Formula & Symmetry & Case & Method & Remark & Result \\
\hline
Zr3Ti3N & P1 & - & PET-OMat-S (machine-learned potential) & - & transverse speed of sound in a polycrystal 2.753 km/s; elastic Debye temperature 350.3 K \\
hexagonal ordered Hf$_{0.5}$Zr$_{0.5}$Sb$_{0.5}$As$_{0.5}$ & P-6m2 & point defect V$_{\mathrm{Hf}}$ (q = 0), relative to the pure elements, supercell of 32 atoms & r2SCAN+rVV10 & doubtful: it includes the strain energy of another functional's geometry & formation energy 2.32 eV \\
WPt5 & R32 & (10-10) surface, 8.3 Å film & DFT (r2SCAN) & - & density of states within about 0.2 eV of the Fermi level 0.787 states/eV per atom \\
tetragonal ScZrTe (scandium zirconium telluride) & P4/nmm & (001) facet, thickness t = 7.9 Å & hybrid DFT (HSE06) & - & work function 2.69 eV \\
tetragonal Ta$_{3}$Mo$_{3}$C$_{4}$ (tantalum molybdenum carbide) & P4mm & point defect V$_{\mathrm{Ta}}$ (q = 0) (site 1 of 3), relative to the pure elements, supercell of 40 atoms & DFT (r2SCAN) & - & formation energy 4.35 eV \\
rhombohedral MgCd$_{5}$S$_{6}$ (magnesium cadmium sulfide) & R3 & point defect Cu$_{\mathrm{Cd}}$ (site 3 of 3), sublattice concentration 1/20 & hybrid DFT (HSE06) & - & calculated widest gap near the Fermi level 1.288 eV; calculated gap between filled and empty levels 1.175 eV; net spin moment of the cell 1 μB; largest spin moment on one atom 0.587 μB \\
trigonal MgZn$_{2}$Se$_{2}$Te & P3m1 & point defect V$_{\mathrm{Te}}$ (q = 0) (next to 3 Mg and 1 Zn), relative to the pure elements, supercell of 48 atoms & DFT (r2SCAN) & - & formation energy 2.98 eV \\
inverse Heusler Fe2CoSi & F-43m & - & optB88-vdW & - & density of states within about 0.2 eV of the Fermi level 0.394 states/eV per atom; mean Fermi velocity 4.181 10⁵ m/s; spin polarisation near the Fermi level 51.42 %; largest spin moment on one atom 2.568 μB \\